DFT results

Calculations on an O atom (bonded to 4 Zn; 3.28 Å from the defect) at an O vacancy holding one H (charge +1; as H on metal; the missing O was bonded to 1 In and 3 Zn; nearest metals In at 2.0 Å, Zn at 2.1 Å, Zn at 2.3 Å, Zn at 3.1 Å and Zn at 3.2 Å) in amorphous indium zinc oxide with an atomic In:Zn ratio of 1:5 with DFT-r2SCAN (remark: not checked against measurements; a learned potential made the glass; without the cell's charged background, about 0.2 eV higher per unit of positive charge; with the core hole its sign may differ) yield an initial-state O 1s binding-energy shift (relative to its element's mean in the defect-free film) of 0.62 eV and an initial-state O 1s binding-energy shift (relative to the same atom without the defect) of 0.42 eV.

Calculations on an O atom (bonded to 1 Ga and 2 Zn; 3.01 Å from the defect) at an O vacancy holding one H (charge -1; as H on metal; the missing O was bonded to 1 Ga and 2 Zn; nearest metals Zn at 1.2 Å, Zn at 1.8 Å, Ga at 1.9 Å, Zn at 3.3 Å and Ga at 3.8 Å) in low-density amorphous structure of InGaZnO4 at 5.53 grams per cubic centimetre with DFT-r2SCAN (remark: not checked against measurements; a learned potential made the glass; it may ionize in a larger cell; metals trap two of the electrons, and in HSE06 such forms are almost never as stable as charge +1; without the cell's charged background, about 0.2 eV higher per unit of positive charge; with the core hole its sign may differ) yield an initial-state O 1s binding-energy shift (relative to its element's mean in the defect-free film) of -0.46 eV and an initial-state O 1s binding-energy shift (relative to the same atom without the defect) of -0.01 eV.